At the r2SCAN level, NiGe2 (nickel digermanide) in Cmcm, orthorhombic shows a G of 27 GPa and an E-modulus of 74 GPa. According to r²SCAN+rVV10, Li2Mo2O7 (lithium dimolybdate) in P-1, triclinic has a density ρ of 3.80 g/cm3, an energy relative to competing phases of 31 meV atom⁻¹ and a cohesive energy of 5.42 eV atom⁻¹.